compound & case & theory & remark & activation energy from the adsorbed state [eV] \\
\hline
amorphous Al2O3 with 7.2 OH per nm² & reaction PCl3 → PCl2* + Cl*, 1.11 nm² cell & r2SCAN+rVV10 & this method missed its lab check on barriers; a lower path may exist; includes a surface proton's move; one patch of a glass that a learned potential made; the slab has a lower form & 1.11 \\